Simulation summary

Task: estimate the DFT-r2SCAN result for an O atom (bonded to 1 In and 3 Ga at 1.88 to 2.30 Å) in a-In-Ga-O (cation ratio In:Ga = 1:2) (no defects, quench #4) (remark: such values missed their lab check; a learned potential made the glass).
Answer: ¹⁷O quadrupolar coupling constant C_Q 2.87 MHz and EFG asymmetry parameter η 0.72

Q: What does r2SCAN+rVV10//rev-vdW-DF2 give for HCHO adsorbate on Ru(0001) predosed with 1.3 dmbd per square nanometre (1.59 nm² cell, dmbd: 2,3-dimethylbutadiene) (remark: the same calculation in rev-vdW-DF2 missed its lab check on clean surfaces; the clean surface's cell may differ in width)?
A: The ΔE_ads relative to the clean surface (positive = weaker adsorption) is -0.08 eV.

Task: estimate the DFT-r2SCAN result for an O atom (bonded to 3 In and 1 Zn at 2.02 to 2.19 Å) in amorphous In-Zn oxide (In:Zn = 2:1) (defect-free, quenched sample 6) (remark: such values missed their lab check; a learned potential made the glass; the sign means little, as η is near 1).
Answer: ¹⁷O quadrupolar coupling constant C_Q -1.68 MHz and EFG asymmetry parameter η 0.90

Q: What does RPBE ΔSCF on r2SCAN+rVV10 geometries give for an O atom (in CO; bonded to C, and to 2 Ta of the surface) of the adsorbed product of the step Mo(CO)6 → Mo(CO)5* + CO* on clean (110) surface of tantalum (surface concentration Γ = 0.81 nm⁻²) (remark: not checked against measurements; the product may have lower forms)?
A: The core-level shift (CLS) of O 1s, after addition of the surface's pre-adsorption work function, with respect to O bound to C in the free hexacarbonylmolybdenum(0) molecule is -3.23 eV.

Q: What does RPBE//r2SCAN+rVV10 give for the reaction AlCH3(g) + NH2* → NH(AlH(CH3))* (insertion in a surface bond) at a surface In atom on InN(0001) with H background coverage around the reaction site (0.75 ML H coverage, H on an adjacent In, 1.30 nm² surface cell) (remark: not checked against measurements; its electronic state is in doubt; the path was followed in a higher electronic state; the surface has already gained unpaired spins; the surface rearranged as it relaxed)?
A: The reactant adsorption energy (negative if bound) is -2.99 eV.

Task: estimate the r2SCAN ΔSCF result for an N atom (bonded to 6 Ta at 2.19 to 2.29 Å; 3.1 Å from the defect's centre; 2.3 Å into the electrode from the electrode's outer plane) at an N vacancy (in the electrode's outer plane) in a stack of TaN(001)/a-Al2O3/TaN(001) stack with 4.8 extra O atoms per nm² (remark: atoms' shifts narrowly missed their lab check; one small model of the interface; the stack has a lower, rebuilt form).
Answer: N 1s core-electron binding energy (CEBE) from the Fermi level, with one-line calibration to experiment 397.86 eV and N 1s core-level shift (CLS) referenced to the mean binding energy within the electrode in the absence of the defect -0.29 eV

Q: What does DFT-HSE06 give for vanadium (V, which isn't a vacancy) on W's site in 2H-WS2 (P63/mmc) (remark: less sure for a partly filled d or f shell; this method missed its lab check)?
A: The (−1/0) level relative to the valence band maximum is 0.16 eV.

Task: estimate the r2SCAN with a full core hole result for an O atom (neighbours In at 2.08 Å (which has 4 O), In at 2.26 Å (4 O), In at 2.26 Å (6 O); 2.29 Å from the defect) at an O vacancy (charge 0; the missing O was bonded to 4 In; nearest metals In at 1.8 Å, In at 1.9 Å, In at 2.3 Å, In at 2.8 Å and Zn at 3.8 Å) in amorphous indium gallium zinc oxide with an atomic ratio of In:Ga:Zn = 3:1:1 (remark: such values missed their lab check; a learned potential made the glass; the structure isn't a minimum in HSE06; includes a lasting rearrangement of the glass).
Answer: chemical shift of the O K absorption edge onset vs. the same atom with the defect absent -0.95 eV and O K-edge XAS spectral centroid relative to that of the same atom in the absence of the defect -0.33 eV

Task: estimate the DFT-r2SCAN result for an O atom (bonded to 2 Ga and 1 Zn; 2.85 Å from the defect) at an O vacancy (charge +2; the missing O was bonded to 1 In, 2 Ga and 1 Zn; nearest metals In at 2.0 Å, Ga at 2.0 Å, Zn at 2.2 Å, Ga at 2.4 Å and Ga at 3.4 Å) in amorphous indium gallium zinc oxide with an atomic ratio of In:Ga:Zn = 2:3:1 (remark: not checked against measurements; a learned potential made the glass; includes a lasting rearrangement of the glass; without the cell's charged background, about 0.2 eV higher per unit of positive charge; with the core hole its sign may differ).
Answer: O 1s binding energy shift in the initial-state approximation, relative to the O mean in the pristine film -0.20 eV and initial-state oxygen 1s core-electron binding energy minus that of the same atom without the defect -0.15 eV

Task: estimate the HSE06 ΔSCF on r2SCAN+rVV10 geometries result for a surface O atom (bonded to 3 La, and to Al of the adsorbate; 0.7 Å below the adsorbate-free surface's top heavy atom) beside the adsorbed product of the step O-H* + AlEt3 → O-AlEt2* + C2H6 on hydroxyl-covered hexagonal La2O3(0001) bearing 10.0 OH groups per square nanometer (surface concentration Γ = 0.83 nm⁻²) (remark: its lab check passed, but had no case like this; one of several forms of this termination; the surface is metastable, as it has a lower form; the substrate's O line converged slowly; the product may have lower forms; a little less sure, as it converged slowly).
Answer: O 1s BE shift from the substrate signal 0.69 eV

Q: What does DFT-r2SCAN give for a Zn atom (bonded to 4 O; 3.28 Å from the defect) at interstitial H (charge -1; as H on metal; nearest metals Ga at 1.6 Å, Zn at 2.1 Å, Ga at 2.3 Å, Ga at 2.9 Å and Ga at 3.1 Å) in amorphous Ga-Zn oxide (Ga:Zn = 2:1) (remark: not checked against measurements; a learned potential made the glass; usually not the lowest form at this charge; includes a lasting rearrangement of the glass; without the cell's charged background, about 0.2 eV higher per unit of positive charge; with the core hole its sign may differ)?
A: The Zn 1s binding energy shift in the initial-state approximation, relative to the Zn mean in the pristine film is -0.33 eV and the initial-state zinc 1s core-electron binding energy minus that of the same atom without the defect is 0.26 eV.

Task: estimate the transition-state theory on RPBE with rev-vdW-DF2's prefactor result for a single gallium adatom on the clean tantalum-terminated (0001) surface of θ-TaN (remark: the same calculation in r2SCAN+rVV10 missed its lab check on barriers).
Answer: adatom hop rate per path along the easy diffusion direction at 25 °C 1.9e+09 s⁻¹, adatom hop rate per path along the easy diffusion direction at 100 °C 8.1e+09 s⁻¹, adatom hop rate per path along the easy diffusion direction at 250 °C 4.4e+10 s⁻¹ and adatom hop rate per path along the easy diffusion direction at 400 °C 1.1e+11 s⁻¹

Q: What does DFT-r2SCAN give for a nearest-neighbor Mg_{Si}–C_{Si} pair in 4H-silicon carbide (4H polytype, charge +1, Cs symmetry, local vibrational mode: the 4th highest of 4, mostly of atoms other than the defect's C, in a phonon gap) (remark: the ground state's spin is unsure)?
A: The fractional contribution of the defect's carbon atom to the kinetic energy of the mode is 0.03.

Q: What does DFT-r2SCAN give for an O atom (bonded to 1 Ga and 2 Zn; to 1 Ga and 3 Zn without the defect; 3.41 Å from the defect) at interstitial H (charge +1; as a hydroxyl; nearest metals Zn at 2.4 Å, Zn at 2.4 Å, Zn at 2.6 Å, Ga at 2.8 Å and Zn at 2.8 Å) in amorphous indium gallium zinc oxide with an atomic ratio of In:Ga:Zn = 1:3:6 (remark: not checked against measurements; a learned potential made the glass; includes a lasting rearrangement of the glass; without the cell's charged background, about 0.2 eV higher per unit of positive charge; with the core hole its sign may differ)?
A: The O 1s binding energy shift in the initial-state approximation, relative to the O mean in the pristine film is -0.30 eV and the initial-state oxygen 1s core-electron binding energy minus that of the same atom without the defect is -0.70 eV.

Q: What does DFT-r2SCAN give for Al on Mo sites at the (211) twin boundary in C11b MoSi2 (one impurity atom per 0.85 nm²) (remark: not checked against measurements)?
A: The ΔE_seg,surf vs substitutional site in bulk MoSi2, most stable site on either fracture surface, negative if bound is -3.16 eV.

Task: estimate the DD-PBE0 on HSE06 geometries result for a nearest-neighbor Sn_{C}–Be_{C} pair in cubic diamond (carbon) (charge +1, spin 1/2, about Cs symmetry, nucleus: C with 4 C at 1.50 to 1.55 Å, 1.5 Å from the atom with the most spin, mean of 2 alike).
Answer: isotropic ¹³C hyperfine coupling constant -6.70 MHz, dipolar ¹³C hyperfine coupling constant T (A∥ = a_iso + 2T) 1.25 MHz and integrated spin magnetization in the atom's Voronoi volume 0.004 electrons

Task: estimate the r2SCAN+rVV10 result for the band of the antisymmetric C-H stretch of CH3 bonded to Al (4 modes per cell) at the reacting site after the step O-SiMe3* + AlMe3 → O-AlMe2* + SiMe4 (earlier: SiMe3(NMe2) binds at O-H and loses NMe2 as HNMe2) on hydroxyl-covered (0001) face of alpha-Al2O3 with 15.3 bridged OH groups/nm² (1.4 nm² supercell) (remark: such values missed their lab check in r2SCAN+rVV10; the product may have lower forms).
Answer: intensity-weighted mean harmonic frequency 3055 cm^-1, 0→1 transition wavenumber (Morse oscillator estimate) 2926 cm^-1 and harmonic frequency with H replaced by D 2256 cm^-1

Q: What does DFT-r2SCAN give for an O atom (of a hydroxyl; neighbours Ga at 1.88 Å (which has 4 O), In at 2.18 Å (6 O); H at 0.969 Å; 0.97 Å from the defect) at interstitial H (charge +1; as a hydroxyl; nearest metals Ga at 2.4 Å, In at 2.6 Å, Zn at 2.7 Å, Ga at 2.9 Å and Zn at 3.4 Å) in InGaZnO4 (amorphous, low density, 5.24 g/cm³) (remark: not checked against measurements; a learned potential made the glass; without the cell's charged background, about 0.2 eV higher per unit of positive charge; with the core hole its sign may differ)?
A: The O 1s binding energy shift in the initial-state approximation, relative to the O mean in the pristine film is 1.19 eV and the initial-state oxygen 1s core-electron binding energy minus that of the same atom without the defect is 1.89 eV.

Task: estimate the r2SCAN-D4/SMD//B3LYP-D4 result for the aqueous cleavage of the Si-O bond of SiH2(SiH3)-OH (a cluster model of silicon) by OH⁻ (3 further explicit waters, etchant at 1 mol/L, associative path) (remark: this method missed its lab check; the change with temperature is unreliable).
Answer: log10 of the per-bond transition state theory rate in s⁻¹ at 80 °C in 1 M etchant 5.1

Q: What does HSE06-D3(BJ)//r2SCAN+rVV10 give for the ligand transfer F* + AlCl3 → Cl* + AlFCl2, which hands Cl to a top Zn atom (originally bonded to 5 F) on (110) ZnF2 (surface unit cell of 1.65 nm²) (remark: not checked against measurements)?
A: The reactant adsorption energy before reaction (negative means binding) is -2.73 eV and the reaction energy from the separated reactants to the separated products is -0.45 eV.

Task: estimate the DFT-r2SCAN result for a freestanding 1.17 nm thick membrane with (001) surface orientation, made of tetragonal tantalum arsenide (I41md) (8 atomic layers thick, inequivalent surfaces, Ta-terminated top covered by an ordered hydrogen overlayer at 8.4 atoms nm⁻², T = 300 K, current ∥ the more conductive in-plane ⟨100⟩ axis) (remark: not checked against measurements).
Answer: ballistic conductance per unit width 6.63 G₀/nm, ballistic conductance per unit cross-sectional area 0.438 ×10¹⁵ S/m², ballistic conductance per unit area relative to bulk 10.7 and conductivity ratio σ/σ_bulk assuming equal, constant relaxation times 8.51

Task: estimate the transition-state theory on r2SCAN on r2SCAN+rVV10 geometries result for one triplet O2 molecule in a-GeS2 (remark: not checked against measurements; a learned potential made the glass; the search can miss sites where the gas takes an electron or reacts; uncertain by an order of magnitude or more; a real film may be far more permeable; in some cells one of the path's saddles is unconfirmed, so the barrier may be too low, or the top is approximate, as no saddle converged).
Answer: median log10 gas permeability over 5 cells (mol·m⁻¹·s⁻¹·Pa⁻¹, dilute limit, 25 °C) -24.0, median log10 gas permeability over 5 cells (mol·m⁻¹·s⁻¹·Pa⁻¹, dilute limit, 200 °C) -20.6 and median log10 gas permeability over 5 cells (mol·m⁻¹·s⁻¹·Pa⁻¹, dilute limit, 400 °C) -18.7

Q: What does r2SCAN on HSE06 geometries give for Sc on Hf's site next to Si on Hf's site in monoclinic HfO2 (P21/c) (charge 0, spin 1/2, about C1 symmetry, nucleus: Hf with 7 O at 2.03 to 2.25 Å, 2.21 Å from the atom with the most spin) (remark: a lower, rearranged state exists; the isotropic part lacks core polarization)?
A: The ¹⁷⁷Hf Fermi contact hyperfine interaction is -19.8 MHz and the ¹⁷⁷Hf anisotropic hyperfine parameter b (A∥ = a + 2b) is -0.64 MHz.

Q: What does binary-encounter-Bethe (BEB) theory on G0W0 levels//ωB97X-D3(BJ) give for gaseous AsH2(OSiMe3) (name: (trimethylsiloxy)arsine) (remark: not checked against measurements)?
A: The kiz (Maxwellian, Te = 2 eV) is 4.1e-16 m³/s, the kiz (Maxwellian, Te = 3 eV) is 3.6e-15 m³/s, the kiz (Maxwellian, Te = 5 eV) is 2.5e-14 m³/s and the kiz (Maxwellian, Te = 10 eV) is 1.3e-13 m³/s.

Task: estimate the DFT-HSE06 result for a nearest-neighbor Na_{Mg}–Li_{Mg} pair in rock salt magnesium oxide (lowest-energy structure taken separately for each charge) (remark: the pair may not be bound; not checked against measurements).
Answer: relaxation volume for q = -2, EF at the VBM 7.6 Å^3, charge-state -2 relaxation volume, Fermi level pinned to the conduction band edge -13.0 Å^3, (dE_f/dε_∥)_min over orientations, (001) biaxial strain, tension positive, q = -2, EF = E_VBM -114 meV/%, largest (most positive) strain derivative of the formation energy among defect orientations, (001) biaxial tension, charge state -2, Fermi level at the valence band maximum -105 meV/%, rate of change of the formation energy with uniaxial-stress tensile strain along [110], q = -2, Fermi energy at the valence band edge, lowest value over orientations -59 meV/% and upper limit over orientations of the formation energy vs. tensile strain slope, uniaxial stress along [110], charge -2, Fermi energy at the valence band edge -50 meV/%

Q: What does ωB97X-D3(BJ) give for the reactant complex of the gas-phase abstraction Co(acac)2 + Cl → Co(CH3C(O)CHC(CH2)O)(acac) + HCl (quintet; acac: acetylacetonate)?
A: The entropy relative to the separated reactants at 298 K and 1 bar is -119.8 J/(mol K), the cobalt–chlorine interatomic distance for the additional bond joining the reactants is 2.14 Å, the bond order (Mayer) of the additional Co···Cl bonding interaction between the reactants is 1.05, the net charge of the first reactant fragment from Hirshfeld population analysis is 0.24 e and the summed atomic spin populations Σρ_spin of the reactant 1 fragment is 3.68.

Task: estimate the optB88-vdW//rev-vdW-DF2 result for the reaction Ir(EtCp)(chd)* → Ir(cyclo[C(CHCH3)CHCHCHCH])(chd)* + H* on Ir(211) (chd: 1,3-cyclohexadiene) (remark: the same calculation in rev-vdW-DF2 missed its lab check; an adsorbate's ring lies on the surface, and has nearly left its metal; the saddle is mainly another motion than the bond's breaking).
Answer: activation energy (Ea) relative to the adsorbed reactant state 0.37 eV

Q: What does DD-r2SCAN give for Pd_{Ga} in zinc blende gallium arsenide (lowest-energy structure taken separately for each charge) (remark: the spin is unsure)?
A: The relaxation volume for q = -1, EF at the VBM is 0.4 Å^3, the charge-state -1 relaxation volume, Fermi level pinned to the conduction band edge is -17.9 Å^3, the (dE_f/dε_∥)_min over orientations, (001) biaxial strain, tension positive, q = -1, EF = E_VBM is -40 meV/%, the largest (most positive) strain derivative of the formation energy among defect orientations, (001) biaxial tension, charge state -1, Fermi level at the valence band maximum is 17 meV/%, the rate of change of the formation energy with uniaxial-stress tensile strain along [110], q = -1, Fermi energy at the valence band edge, lowest value over orientations is -61 meV/% and the upper limit over orientations of the formation energy vs. tensile strain slope, uniaxial stress along [110], charge -1, Fermi energy at the valence band edge is 21 meV/%.

Q: What does r2SCAN with half a core hole give for the mean spectrum of 8 random O atoms in a-In-Ga-O (cation ratio In:Ga = 1:5) (defect-free, melt-quenched sample 4, broadened by 1 eV, energy scale aligned to the experimental peak of ZnO) (remark: not checked against measurements; a learned potential made the glass)?
A: The X-ray absorption cross-section σ at O K-edge peak 1 of 2 is 1.01 Mb and the O K-edge XAS peak cross-section (peak 2 of 2) is 0.96 Mb.

Q: What does DFT-r2SCAN give for In_{Nb} in tetragonal Nb4N3 (I4/mmm) (lowest-energy inequivalent site)?
A: The In Bader charge is 1.04 e, the local magnetic moment on In is 0 Bohr magnetons, the defect relaxation volume is 3.6 Å^3, the d_min(In-N) is 2.28 Å and the d_min(In-Nb) is 2.86 Å.

Task: estimate the DFT-r2SCAN result for a nearest-neighbor N_{i}–In_{Ga} pair in hexagonal gallium nitride (net magnetization 2 μB (q = +1), 1 μB (q = 0), metastable geometry for q = 0) (remark: the pair isn't bound at some charges; such energies were too low in their lab check).
Answer: vertical PL energy, conduction band electron captured by the defect at q = +1 0.05 eV, vertical photoionization energy for electron emission from charge state 0 1.97 eV, vertical emission energy for radiative capture of a hole by the defect in charge state 0 0.40 eV and vertical photoionization energy for hole emission from charge state +1 2.31 eV

Task: estimate the DD-PBE0 on HSE06 geometries result for a nearest-neighbor Nb_{Zr}–N_{O} pair in monoclinic zirconia (charge -1, spin 1/2, on the O site with 4 Zr at a mean 2.21 Å, about C1 symmetry, nucleus: Zr with 6 O at 2.07 to 2.31 Å and 1 N at 2.19 Å, 3.34 Å from the atom with the most spin) (remark: not checked against measurements).
Answer: CQ(⁹¹Zr) 32.1 MHz